Calculations on an O atom (bonded to 2 In and 1 Ga; 2.92 Å from the defect) at an O vacancy (charge 0; the missing O was bonded to 3 In; nearest metals In at 1.6 Å, In at 2.0 Å, In at 2.2 Å, Ga at 3.0 Å and Zn at 3.2 Å) in amorphous InGaZnO_x (In/Ga/Zn molar ratio 4/2/3) with r2SCAN (remark: such values missed their lab check; a learned potential made the glass) yield a quadrupole coupling C_Q of ¹⁷O of 4.22 MHz and a field-gradient asymmetry η of 0.83.
Calculations on YRhB₄ [Pbam] (r2SCAN structure, axes c < a < b) with HSE06 + Boltzmann transport with a constant mean free path (remark: not checked against measurements) yield a transverse orbital magnetoresistance Δρ/ρ (averaged over three axes, with field times mean free path at 100 T nm) of 1.4 %, a transverse orbital magnetoresistance Δρ/ρ (averaged over three axes, with field times mean free path at 1000 T nm) of 56 %, a longitudinal orbital magnetoresistance Δρ/ρ (averaged over three axes, with field times mean free path at 100 T nm) of 0.48 % and a longitudinal orbital magnetoresistance Δρ/ρ (averaged over three axes, with field times mean free path at 1000 T nm) of 9.7 %.
With r2SCAN, we obtain for a pair of substitutional Cu and In atoms on the Ag sublattice of Ag [Fm3̄m] (108-site supercell, 4.13 Å apart, on lattice sites 4.11 Å apart, sharing 4 host neighbours) a change in the relaxation volume on pairing of 0.7 Å³, a largest displacement of a host atom of 0.06 Å, a Bader charge of Cu of 0.10 e, a shortest Cu-Ag distance of 2.84 Å, a displacement of Cu off the lattice site of 0.03 Å and a Bader charge of In of 0.47 e.
With r2SCAN, we obtain for interstitially incorporated Ru in amorphous Ti₄₇N₃₃O₂₀ (relaxed from the largest voids, mean over sites) (remark: not checked against measurements; a learned potential made the glass) a solution energy (against bulk Ru) of 1.60 eV.
With PBE0-D3(BJ)/SMD//B3LYP-D4 with no outer waters, we obtain for the formation of [Hg(C₃H₄N₂)(H₂O)₅]²⁺ from [Hg(H₂O)₆]²⁺ and C₃H₄N₂ in aqueous solution with release of H₂O (ligand, in any protonation state: pyrazole) (remark: the same calculation in ωB97M-V/SMD missed its lab check; the method's mean absolute error on like measurements is 8.8 log units) a log10 of the binding constant at 25 °C of 5.8.
With r2SCAN, we obtain for an O atom (bonded to 1 Ga and 2 Zn; 3.00 Å from the defect) at interstitial H (charge +1; as a hydroxyl; nearest metals In at 2.5 Å, Zn at 2.5 Å, Zn at 2.5 Å, Ga at 2.9 Å and In at 3.2 Å) in amorphous InGaZnO_x (In/Ga/Zn molar ratio 1/1/2) (remark: such values missed their lab check; a learned potential made the glass) a quadrupole coupling C_Q of ¹⁷O of 4.34 MHz and a field-gradient asymmetry η of 0.80.
With HSE06, we obtain for Cuᵢ diffusion in rutile SnO₂ [P4₂/mnm] (path: the lowest for long-range travel along one line, charge +2) (remark: the supercell may bias an open shell's anisotropy; not checked against measurements) a slope of the migration barrier with tensile biaxial strain in the (001) plane of -22 meV/% and a slope of the migration barrier with tensile strain under uniaxial stress along [100] of -5 meV/%.
With HSE06 on r2SCAN geometries, we obtain for an In atom (bonded to 6 O; 3.51 Å from the defect) at an O vacancy (charge +2; the missing O was bonded to 2 Ga and 1 Zn; nearest metals Ga at 2.3 Å, Zn at 2.6 Å, Ga at 3.0 Å, Ga at 3.4 Å and Zn at 3.4 Å) in InGaZnO₄ in the amorphous state (remark: such values missed their lab check, which had only other elements; a learned potential made the glass) a quadrupole coupling C_Q of ¹¹⁵In of 198 MHz.